Calculated properties

At the PET-OMAD-S+D3(BJ) (machine-learned potential) level, Ge<sub>Mg</sub> (6-fold site) in Mg<sub>3</sub>Nb<sub>6</sub>O<sub>11</sub> [P-3m1, trigonal] (1-in-6 replacement) shows a substitution energy of 4.63 eV.
According to PET-OMat-S+D3(BJ) (machine-learned potential), Cl<sub>Se</sub> (next to 1 Si and 1 Sn) in SnGe<sub>2</sub>SiSe<sub>8</sub> [P2, monoclinic] (1-in-16 replacement) (remark: doubtful: it relaxed to a cell whose proportions differ from the given one's by over 8%) has a substitution energy of -0.47 eV.
According to r²SCAN+SOC, Zr substituting for W in VW2CN2 [P-6m2] (1 in 8) has a substitution energy of -1.60 eV.
At the r2SCAN meta-GGA level, Sn substituting for In (site 2 of 2) in YSc3In2N6 [Pm] (1 in 4) shows a substitution energy of 1.13 eV.
At the SevenNet-0 (machine-learned potential) level, Ge substituting for In in BaMgPt2In [I-4m2] (1 in 5) shows a substitution energy of -0.26 eV.
According to r2SCAN meta-GGA, As<sub>Se</sub> (6-fold site) in BaCu<sub>4</sub>Se<sub>3</sub> [Cmcm, orthorhombic] (1-in-12 replacement) has a substitution energy of 0.68 eV.
At the PET-OMat-S (machine-learned potential) level, Bi<sub>Ge</sub> in CdGeO<sub>3</sub> perovskite [Pnma, orthorhombic] (1-in-8 replacement) shows a substitution energy of 2.40 eV.
At the N12 level, N<sub>O</sub> (site 2 of 3) in NaGeSbO<sub>5</sub> [C2/c, monoclinic] (1-in-20 replacement) (remark: doubtful: it includes the strain energy of another functional's geometry) shows a substitution energy of 4.91 eV.
According to r²SCAN+rVV10, Pb substituting for Li in Li2VF6 [P42/mnm] (1 in 8) (remark: doubtful: it includes the strain energy of another functional's geometry) has a substitution energy of 2.92 eV.
At the r2SCAN meta-GGA level, Ag<sub>Nb</sub> (site 1 of 2) in NbRh [Pmma, orthorhombic] (1-in-12 replacement) shows a substitution energy of 1.16 eV.
At the r2SCAN meta-GGA level, Mn substituting for Al (site 1 of 3) in TiAl2 [Cmmm] (1 in 24) shows a substitution energy of 0.40 eV.
According to r²SCAN+rVV10, Ta<sub>Co</sub> in cubic Laves phase TiCo<sub>2</sub> (1-in-16 replacement) has a substitution energy of 0.42 eV.
According to MACE-MPA-0+D3(BJ) (machine-learned potential), Ca<sub>Sc</sub> in Sc<sub>3</sub>IrO<sub>6</sub> [R-3, rhombohedral] (1-in-12 replacement) has a substitution energy of 1.45 eV.
At the DFT (PBEsol) level, Fe<sub>Si</sub> (site 1 of 2) in B<sub>3</sub>Si [Imma, orthorhombic] (1-in-8 replacement) shows a substitution energy of 2.58 eV.
According to HSE06 hybrid DFT, Cr<sub>V</sub> in MAX-phase V<sub>2</sub>GaC (1-in-16 replacement) (remark: doubtful: it includes the strain energy of another functional's geometry) has a substitution energy of 2.09 eV.
At the r2SCAN meta-GGA level, P substituting for Se (site 2 of 2) in Cd3SSe2 [P31m] (1 in 12) shows a substitution energy of 2.47 eV.
According to HSE06 hybrid DFT, Al<sub>Zn</sub> in Hf<sub>4</sub>ZnInN<sub>2</sub> [P-6m2, hexagonal] (1-in-4 replacement) has a substitution energy of -0.44 eV.
According to MS-PBEl, Zr<sub>W</sub> (site 2 of 3) in W<sub>3</sub>MoCrN<sub>5</sub> [P3m1, trigonal] (1-in-12 replacement) (remark: doubtful: it includes the strain energy of another functional's geometry) has a substitution energy of -3.79 eV.
At the MS1 level, Ga<sub>Zr</sub> in AlB2-type ZrB<sub>2</sub> (1-in-8 replacement) shows a substitution energy of 4.98 eV.
At the BEEF-vdW level, Mg<sub>Ti</sub> in ZrTi<sub>6</sub>Sb<sub>6</sub> [P6/mmm, hexagonal] (1-in-12 replacement) (remark: doubtful: it includes the strain energy of another functional's geometry) shows a substitution energy of 1.15 eV.
At the r2SCAN meta-GGA level, W<sub>Ta</sub> (next to 6 N) in Ta<sub>2</sub>Nb<sub>4</sub>CN<sub>5</sub> [Pmm2, orthorhombic] (1-in-8 replacement) shows a substitution energy of 1.41 eV.
At the DFT (PBEsol) level, Se<sub>Sb</sub> (site 1 of 8) in In<sub>3</sub>Ga<sub>4</sub>AlSb<sub>8</sub> [Pm, monoclinic] (1-in-16 replacement) (remark: doubtful) shows a substitution energy of -0.33 eV.
At the rMS-RPBEl level, S<sub>Se</sub> in chalcopyrite CuBSe<sub>2</sub> (1-in-16 replacement) (remark: doubtful: it includes the strain energy of another functional's geometry) shows a substitution energy of -0.33 eV.
According to MACE-MPA-0 (machine-learned potential), Fe<sub>Ru</sub> in Ta<sub>3</sub>Ru [Pm-3n, cubic] (1-in-8 replacement) has a substitution energy of 0.83 eV.
At the MACE-MPA-0 (machine-learned potential) level, Se<sub>O</sub> (4-fold site) in orthorhombic MgSiO<sub>3</sub> perovskite (1-in-24 replacement) shows a substitution energy of 8.18 eV.
According to vdW-DF-cx, Ta<sub>Ni</sub> (site 1 of 2) in alpha-NiMoO<sub>4</sub> (1-in-4 replacement) (remark: doubtful: it includes the strain energy of another functional's geometry) has a substitution energy of -4.22 eV.
According to LAK, Y substituting for Hf in Hf4Ru7Ge6 [Im-3m] (1 in 8) (remark: doubtful: it includes the strain energy of another functional's geometry) has a substitution energy of 0.08 eV.
At the DFT-LDA level, Co<sub>Si</sub> (site 3 of 4) in SiGe [R3, rhombohedral] (1-in-24 replacement) (remark: doubtful: it includes the strain energy of another functional's geometry) shows a substitution energy of 1.65 eV.
According to AM05, Br<sub>Se</sub> in Mg<sub>4</sub>SeTe<sub>3</sub> [R3m, rhombohedral] (1-in-4 replacement) (remark: doubtful: it includes the strain energy of another functional's geometry) has a substitution energy of 1.43 eV.
According to DFT-LDA, Bi substituting for Mo in TaWMo2Se8 [P-6m2] (1 in 6) (remark: doubtful: it includes the strain energy of another functional's geometry) has a substitution energy of 4.51 eV.
At the SevenNet-l3i5 (machine-learned potential) level, Sn<sub>Bi</sub> (site 2 of 2) in BaBiO<sub>3</sub> [R3, rhombohedral] (1-in-8 replacement) shows a substitution energy of -1.62 eV.
According to DFT (PBEsol), Ni<sub>Rh</sub> in Hf<sub>2</sub>RhAl<sub>3</sub> [R-3m, rhombohedral] (1-in-4 replacement) has a substitution energy of 0.81 eV.